Simulation summary

We ran GGA-PBEsol on an isolated Cu adatom on Ir(111) covered with 0.25 ML of S (remark: not checked against measurements; the added element's arrangement is assumed) and found that its hopping diffusion barrier in the easiest direction is 0.287 eV.